DFT results

r2SCAN run on monoclinic Pb₃GeO₈ [P2] finished: shear modulus (Hill average) = 53.49 GPa, Young's modulus (Hill average) = 143.8 GPa, energy of mixing from PbO2 and GeO2 in the Pbcn structure = 42.12 meV/atom, Poisson's ratio (Hill average) = 0.344, longitudinal speed of sound in a polycrystal = 4.982 km/s, transverse speed of sound in a polycrystal = 2.430 km/s
PET-MAD-S 1.6 (machine-learned potential) run on rhombohedral Y-Pd-Al compound Y₃Pd₂Al₇ [R3̄m] finished: shear modulus (Hill average) = 61.38 GPa, Young's modulus (Hill average) = 148.8 GPa, elastic constant C11 = 160.1 GPa, elastic constant C12 = 36.34 GPa, elastic constant C13 = 51.84 GPa, elastic constant C33 = 176.6 GPa
PET-OMat-S (machine-learned potential) run on monoclinic Cd₂Zn₄STe₄Se [Cm] finished: shear modulus (Hill average) = 19.19 GPa, Young's modulus (Hill average) = 50.13 GPa, highest zone-centre vibration of the computed cell = 260.9 cm⁻¹, energy of mixing from Cd2Zn4STe5 and Cd2Zn4SSe5 in the Cm structure = 12.96 meV/atom, Poisson's ratio (Hill average) = 0.306, longitudinal speed of sound in a polycrystal = 3.604 km/s
MACE-MPA-0 (machine-learned potential) run on tetragonal yttrium nickel phosphide YNiP₂ [I4̄m2] finished: shear modulus (Hill average) = 68.94 GPa, Young's modulus (Hill average) = 172.5 GPa, elastic constant C11 = 222.4 GPa, elastic constant C12 = 54.70 GPa, elastic constant C13 = 78.24 GPa, elastic constant C33 = 173.9 GPa
PET-MAD-S 1.6 (machine-learned potential) run on monoclinic cadmium mercury zinc selenide CdHgZn₂Se₄ [Pm] finished: shear modulus (Hill average) = 19.74 GPa, Young's modulus (Hill average) = 52.63 GPa, highest zone-centre vibration of the computed cell = 209.0 cm⁻¹, Poisson's ratio (Hill average) = 0.333, longitudinal speed of sound in a polycrystal = 3.597 km/s, transverse speed of sound in a polycrystal = 1.801 km/s
PET-MAD-S 1.6 (machine-learned potential) run on orthorhombic La-Pt-Pd compound La₄PtPd₃ [Pmm2] finished: shear modulus (Hill average) = 14.39 GPa, Young's modulus (Hill average) = 39.91 GPa, Poisson's ratio (Hill average) = 0.387
MACE-MPA-0 (machine-learned potential) run on triclinic In₄Ga₃Te₆Se [P1̄] finished: shear modulus (Hill average) = 18.15 GPa, Young's modulus (Hill average) = 47.04 GPa, Poisson's ratio (Hill average) = 0.296, longitudinal speed of sound in a polycrystal = 3.138 km/s, transverse speed of sound in a polycrystal = 1.689 km/s, elastic Debye temperature = 184.4 K
PET-MAD-S 1.6+D3(BJ) (machine-learned potential) run on monoclinic In₄TeSe₂S [P2/m] finished: shear modulus (Hill average) = 15.51 GPa, Young's modulus (Hill average) = 39.38 GPa, highest zone-centre vibration of the computed cell = 273.9 cm⁻¹, Poisson's ratio (Hill average) = 0.270
EAM (force field) run on cubic Co-Pd compound Co₃Pd [Pm3̄m] finished: shear modulus (Hill average) = 58.64 GPa, Young's modulus (Hill average) = 158.2 GPa, elastic constant C11 = 215.0 GPa, elastic constant C12 = 154.1 GPa, elastic constant C44 = 90.76 GPa, Poisson's ratio (Hill average) = 0.349
PET-MAD-S 1.6 (machine-learned potential) run on cubic Sc-Pd-Cu-Sn compound ScPdCuSn [F4̄3m] finished: shear modulus (Hill average) = 40.48 GPa, Young's modulus (Hill average) = 108.1 GPa, elastic constant C11 = 134.6 GPa, elastic constant C12 = 96.60 GPa, elastic constant C44 = 66.78 GPa, Poisson's ratio (Hill average) = 0.335
PET-OMAD-S (machine-learned potential) run on monoclinic Pb₃Hg₃SeTe₄S [Cm] finished: shear modulus (Hill average) = 7.19 GPa, Young's modulus (Hill average) = 19.95 GPa, highest zone-centre vibration of the computed cell = 238.7 cm⁻¹, energy of mixing from Pb3Hg3SeTe5 and Pb3Hg3SeS5 in the Cm structure = 14.65 meV/atom, Poisson's ratio (Hill average) = 0.387, longitudinal speed of sound in a polycrystal = 2.242 km/s
MACE-MPA-0 (machine-learned potential) run on cubic Hf-Zr-Mo-Ir compound HfZrMoIr [F4̄3m] finished: shear modulus (Hill average) = 105.3 GPa, Young's modulus (Hill average) = 272.1 GPa, elastic constant C11 = 404.6 GPa, elastic constant C12 = 125.0 GPa, elastic constant C44 = 86.94 GPa, Poisson's ratio (Hill average) = 0.292